DFT results

GGA-PBEsol run on Co in Fm-3m, cubic, free-standing (111) slab, 1.8 nm thick,, 9-layer slab at 300 K, current in the [10-1] direction, from site projections within atomic spheres (remark: a lower magnetic state may have been missed) finished: relative contribution of atomic layer 1 from the top to the ballistic conductance = 11.1 %, relative contribution of atomic layer 2 from the top to the ballistic conductance = 9.1 %, relative contribution of atomic layer 3 from the top to the ballistic conductance = 12.6 %, relative contribution of atomic layer 4 from the top to the ballistic conductance = 10.8 %, relative contribution of atomic layer 5 from the top to the ballistic conductance = 12.7 %
PBEsol + Landauer transport run on the Σ19 (331)[1-10] symmetric tilt grain boundary in CsCl-type NiAl (remark: the same calculation in r2SCAN missed its lab check on pure metals' clean boundaries; a lower structure may exist) finished: areal resistance = 0.859 fΩ m², average probability of electron reflection = 47.5 %, area-normalized Landauer conductance = 0.5526 ×10¹⁵ S/m²
r²SCAN run on Be-Hf co-doped wurtzite AlN with 16.7% Be and 16.7% Hf on the cation sites, unstressed, disorder represented by a single Al32Be8Hf8N48 quasirandom cell finished: basal-plane static dielectric constant at fixed strain = 10.27, κ33 (static, fixed strain) = 14.54
r2SCAN+rVV10 run on α-cristobalite SiO2(101) with 4.9 single silanols per nm², reaction O-H* + Si(nPr)(OMe)3 → O-Si(nPr)(OMe)2* + MeOH (first ligand exchange), 1.63 nm² cell finished: lower bound on the TS imaginary frequency = 835 cm-1